Calculated properties

tetragonal SrYNO in #123 was studied in TM, where its E_form equals -2.18 eV per atom.
ZrTiSnS6 in P3m1 (on the lattice of ZrTiSnSe6) was studied in r2SCAN+D3(BJ), where its calculated lowest direct bandgap equals 0.827 eV.
Cd2Be2STe3 in P3m1 was studied in PBEsol, where its mean atomic volume equals 25.7 Å^3/atom.
Within PBEsol, tetragonal CrPd4 in #87 (remark: not the ground state; without LO-TO splitting) is found to have a top zone-centre optical mode of 219 cm-1.